Computed values

ZrGe2N4 (R3m) by PBEsol (remark: doubtful) -> hole effective mass (harmonic mean over directions) 1.224 m0
Mn9Co2ZnO16 (C2) by PBE+U -> formation enthalpy -1.93 eV per atom
ordered WS1.5Te0.5 (Imm2) by PET-OMat-S+D3(BJ) (machine-learned potential) (remark: without LO-TO splitting) -> ω_max(Γ) 419 1/cm
ordered CdS0.5Te0.5 (R3m), at 1 GPa by PBEsol -> a-axis length 4.327 Å, lattice parameter c 42.59 Å, crystal density 5.546 g cm⁻³, average nearest-neighbor distance ⟨dNN⟩ 2.609 Å, d_min(Te–first shell) 2.744 Å, maximum first-shell bond length around tellurium 2.798 Å
Ba2ZrTiO6 (Amm2), +3% biaxial strain in the (001) plane, other dimensions held by rev-vdW-DF2 -> hole effective mass (harmonic mean over directions) 1.320 m0
Ba3ZrHf2O9 (P4/mmm), +1% biaxial strain in the (001) plane by HSE06@PBE -> calculated VBM–CBM gap 5.13 eV
Rb12IClBr10 (C2/m) by AM05 (remark: doubtful) -> hole effective mass (harmonic mean over directions) 1.305 m0
BaCaSn2O6 (P4/mmm) by PBE -> electron band mass 0.17 m0
ordered In0.25Ga0.75Te (P3m1), +1.5% biaxial strain in the (0001) plane by PBE+D3(BJ) -> strain energy 3.133 meV per atom, mean in-plane stress (negative in compression) 1.089 GPa
ordered W0.5Mo0.5S2 (Cm), -1.2% biaxial strain in the (100) plane by PBE (remark: doubtful) -> electron band mass 0.58 m0
Na2Ag2SeTe (P4mm) by PET-OMat-S (machine-learned potential) -> compression modulus 32 GPa
VWGeSi3 (Amm2) by PBEsol -> crystal density 8.059 g cm⁻³, average nearest-neighbor distance ⟨dNN⟩ 2.580 Å, a-axis length 4.525 Å, b-axis lattice constant 4.524 Å, lattice parameter c 7.885 Å, mean bond length between the V site and its 10 nearest neighbours 2.610 Å
MgCd2SnO4 (Amm2), +1% uniaxial strain along [010] by HSE06@PBE -> calculated Eg^dir 1.208 eV
ReTe2, sheet, on the lattice of WTe2 by PBEsol (remark: without LO-TO splitting) -> ω_max(Γ) 193 1/cm
TiIrO4 (I-4m2) by SCAN -> electronic density of states near the Fermi level (within about 0.2 eV) 0.567 states/eV per atom
ReMoS4 (P-3m1) by PBE+D3(BJ) -> average volume per atom 17.1 Å³/atom
W3MoSe8 (Imm2), +3% uniaxial strain along [001] by rVV10 -> hole effective mass (harmonic mean over directions) 0.864 m0, strain energy 9.038 meV per atom, uniaxial tensile stress (negative in compression) 4.428 GPa
AlB3N4 (Pmm2), at 2 GPa by optB88-vdW -> calculated Eg^dir 2.881 eV
Ba2ScTaO6 (Pmm2), -3% biaxial strain in the (010) plane, other dimensions held by PBEsol (remark: doubtful) -> static dielectric constant 47.1
LuGe2TaO6 (Fm-3m) by MACE-MPA-0 (machine-learned potential) (remark: without LO-TO splitting) -> ω_max(Γ) 872 1/cm
SrCaSn2O6 (P4/mmm) by PBEsol+U -> electron band mass 0.19 m0
SiSn (F-43m) by r²SCAN (remark: doubtful: it includes the strain energy of another functional's geometry) -> formation enthalpy 0.15 eV per atom
MnFeNi6 (P4/mmm), -1.6% biaxial strain in the (001) plane by LDA -> calculated VBM–CBM gap 0.00 eV
Sm4MnCd (F-43m) by PBE -> average volume per atom 27.9 Å³/atom